- MoReO6 (space group P4/nmm, #129): DFT-r2SCAN a-axis lattice constant 5.290 Å, lattice parameter c 7.724 Å, ρ_calc 5.810 g/cc, average distance from each atom to its closest neighbor 1.807 Å, minimum distance from Re to its nearest neighbors 1.749 Å, largest Re–ligand distance in the first coordination shell 2.076 Å
- Zr3C2 (space group P63/mmc), at 8 GPa: DFT-PBEsol a-axis lattice constant 3.246 Å, lattice parameter c 16.05 Å, ρ_calc 6.750 g/cc, average distance from each atom to its closest neighbor 2.234 Å, minimum distance from C to its nearest neighbors 2.210 Å, largest C–ligand distance in the first coordination shell 2.332 Å
- MoCSi (space group I4mm, #107): DFT-r2SCAN a-axis lattice constant 2.954 Å, lattice parameter c 8.609 Å, ρ_calc 6.016 g/cc, average distance from each atom to its closest neighbor 2.142 Å, minimum distance from Mo to its nearest neighbors 2.140 Å, largest Mo–ligand distance in the first coordination shell 2.140 Å
- HfS2 (space group Fd-3m, #227): DFT-PBE a-axis lattice constant 10.38 Å, ρ_calc 5.766 g/cc, average distance from each atom to its closest neighbor 2.554 Å, minimum distance from S to its nearest neighbors 2.554 Å, largest S–ligand distance in the first coordination shell 2.554 Å; vs measured: HfS2 (hexagonal, P-3m1): density 6.03 g/cm³ (theoretical density)